DFT results

[r2SCAN+rVV10] rhombohedral PtTe (space group R-3m): energy of formation = -0.33 eV/atom
[HSEsol] tetragonal LiMg2AlTe4 (space group I-4): volume = 31.0 Å³/atom